Computed values

- amorphous Si30Te70 oxide: r2SCAN+rVV10 (remark: a learned potential made the glass) density 4.762 g/cm³, Young's modulus 50.505 GPa, mean coordination of the cations 4.085, mean bond length 1.870 Å, formation energy -1.625 eV/atom
- a-SiYON (33.7 at.% Si, 2.5 at.% Y, 49.1 at.% O and 14.7 at.% N): HSE06 (remark: a learned potential made the glass) calculated gap with tail states 4.676 eV